With PBEsol+DMFT, we obtain for the CoPt₄Zn (110) surface (P4/mmm) (3.9 Å thick film) a largest long-lived d-shell local moment in the paramagnetic state of 1.863 μ_B and a largest equal-time local magnetic moment of any d shell of 2.032 μ_B.
With PBEsol+DMFT, we obtain for AlB2-type chromium diboride (P6/mmm) a largest long-lived d-shell local moment in the paramagnetic state of 0.820 μ_B, a largest equal-time local magnetic moment of any d shell of 2.036 μ_B and a quasiparticle mass enhancement factor m*/mb of 2.019.